Simulation summary

1. PtNi2Al3 (space group P4/mmm): DFT-LDA atomic volume 12.3 Å^3/atom
2. Mg2Cd3ZnSe6 (space group C222): DFT (PBEsol) calculated minimum direct band gap 1.199 eV